{"formula": "D022 VAl3", "sg": "I4/mmm", "case": "Re substituting for Al (site 2 of 2), 1 in 27", "xc": "DFT (r2SCAN)", "ΔE_sub [eV]": 1.6}
{"formula": "YRh2Ga2", "sg": "Cmme", "case": "Sn substituting for Ga (4-fold site), 1 in 12", "xc": "PET-OMAD-S (machine-learned potential)", "ΔE_sub [eV]": 0.3}
{"formula": "D022 TaPd3", "sg": "I4/mmm", "case": "Y substituting for Pd (site 2 of 2), 1 in 27", "xc": "DFT (r2SCAN)", "ΔE_sub [eV]": 1.9}
{"formula": "HfPd3Ga2", "sg": "No. 164", "case": "Cd_Pd (next to 7 Ga, 1 Hf and 6 Pd), substituted fraction x = 1/18", "xc": "DFT (PBEsol)", "ΔE_sub [eV]": 1.5}